Computed values

| compound | symmetry | theory | remark | formation energy referenced to the Pnma phases of CuSbS2 and AgSbS2 [meV atom⁻¹] |
|---|---|---|---|---|
| CuAgSb2S4 | Pmn21 | LAK | doubtful: it includes the strain energy of another functional's geometry | 6.570 |